Computed values

| Compound | Symmetry | System | Functional | Mean outward shift of the defect site's first shell of neighbours [Å] | Largest shift of a host atom [Å] |
|---|---|---|---|---|---|
| Cu5Ge | C2/m | neutral Cu vacancy (site 1 of 3), 36-atom cell | r²SCAN | -0.030 | 0.079 |